Simulation summary

## Bi$_{5}$SbTe$_{9}$, two-dimensional (2D) nanosheet
LDA results
remark: doubtful: it includes the strain energy of another functional's geometry
formation energy per atom: -0.12 eV per atom

## SnZn$_{2}$GeN$_{4}$ [Pc], substitutional carbon on the nitrogen site (site 3 of 4), doped with 6.25% carbon
GGA-PBE results
net spin magnetic moment per cell: 0.979 Bohr magnetons
largest local spin magnetic moment μ$_{spin}$: 0.231 Bohr magnetons

## ZrHfN$_{2}$ [P4/mmm], substitutional titanium on the zirconium site, on 1 of 8 sublattice sites
GGA-PBE results
a-axis lattice constant: 3.215 Å
cell length c: 4.548 Å
average distance from the dopant site to its 6 nearest neighbors: 2.229 Å
relative change in volume per atom: -1.178 %

## B2 OsHf
GGA-PBEsol results
a-axis lattice constant: 3.219 Å
D$_{calc}$: 18.35 g cm⁻³
mean nearest-neighbor separation: 2.788 Å
minimum distance between any two atoms: 2.788 Å
observed: a = 3.239 Å (CsCl type)

## AlGaAs$_{2}$ [P3m1], substitutional titanium on the gallium site (site 3 of 3), on 1 of 9 sublattice sites
LDA results
largest local spin magnetic moment μ$_{spin}$: 0.775 Bohr magnetons

## CsRbPtCl6 [F-43m], (110) surface, 3.7 Å film
HSE06@PBE results
calculated smallest valence-to-conduction band gap at the same k-point: 3.717 eV

## Cd$_{2}$SSe [P3m1], (11$\bar{2}$0) slab, film thickness 6.4 Å
HSEsol results
E$_{vac}$ − E$_{CBM}$: 3.89 eV

## ZnHgBa$_{2}$O$_{4}$ [P4/mmm], neutral oxygen monovacancy (5-fold site), +2% biaxial strain in the (001) plane of the ordered structure, 32-atom supercell
GGA-PBE results
mean radial displacement of the defect's first coordination shell (positive outward): -0.101 Å
largest atomic shift in the host crystal: 0.356 Å

## Li$_{5}$NaP$_{2}$ [P3m1], (11$\bar{2}$0) slab, film thickness 10.8 Å
GGA-PBEsol results
E$_{vac}$ − E$_{CBM}$: 2.31 eV

## Pt$_{4}$ScCa [F$\bar{4}$3m], neutral scandium-on-platinum antisite defect, supercell of 24 atoms
SCAN results
N(E) within ~0.4 eV of E$_{F}$: 0.581 states/eV per atom

## chalcopyrite copper aluminum diselenide, (110) slab, film thickness 4.0 Å
r²SCAN+D3(BJ)-ATM results
VBM depth below vacuum: 6.03 eV

## In$_{2}$CuLiTe$_{4}$ [I$\bar{4}$]
PBE+D3(BJ) results
G$_{VRH}$: 15.70 GPa
isotropic Young's modulus in the Voigt–Reuss–Hill (VRH) scheme: 41.46 GPa
ΔH$_{mix}$ relative to CuInTe$_{2}$ (I$\bar{4}$2d) and LiInTe$_{2}$ (I$\bar{4}$2d): 3.322 meV/atom
Poisson's ratio (Voigt–Reuss–Hill average): 0.320
longitudinal sound velocity v$_{l}$ (polycrystalline): 3.312 km/s
polycrystalline shear wave velocity: 1.703 km/s

## Co$_{3}$Mo [Pm$\bar{3}$m]
GGA-PBE results
magnetic moment per atom: 0.18 μB/atom

## WTeS [C2/m], two-dimensional (2D) nanosheet, 2 ML
GGA-PBE results
average electron effective mass: 0.55 m₀

## AlPt$_{2}$Mg, (001)-cut slab, slab thickness of about 10 Å, surface indexed in the ordered cell
LDA+SOC results
remark: doubtful
N(E) within ~0.2 eV of E$_{F}$: 0.400 states/eV per atom

## CePd2Si2 [I4/mmm], Al substituting for Si, under -1.6% of biaxial strain in the (001) plane, 1 in 10
GGA-PBEsol results
a-axis lattice constant: 4.066 Å
cell length c: 10.23 Å
average distance from the dopant site to its 5 nearest neighbors: 2.466 Å
relative change in volume per atom: 0.681 %